Calculated properties

PBEsol predicts that the band of the antisymmetric stretch of H bonded to two B (the higher in wavenumber of 2 such; one mode per cell) at the reacting site after the step Si-H* + B2H6 → Si-B2H5* + H2 on Si(100)-(2×1) with the dangling bond of each dimer atom saturated by H (A$_{cell}$ = 1.2 nm²) (remark: the product may have lower forms) has a harmonic wavenumber of 1806 cm-1.